{"compound": "interface between Rh(111) and HfO2(101) (tetragonal zirconia type)", "method": "r2SCAN+rVV10", "interface distance d_int [Å]": 2.02}
{"compound": "Cmc21 K2S3(010)/Fm-3m MnS(100)", "method": "r2SCAN+rVV10", "work of separation [J/m²]": 0.601, "shortest distance across the interface [Å]": 2.68, "interface dipole (ID) [eV]": -2.47}